First-principles data

According to r2SCAN, BaSnTeO₆ [P-31c, no. 163] (for T = 300 K) has a lattice thermal conductivity within one 100 nm grain (a) of 5.7 W/(m K), a lattice thermal conductivity within one 100 nm grain (b) of 5.7 W/(m K) and a lattice thermal conductivity within one 100 nm grain (c) of 2.4 W/(m K).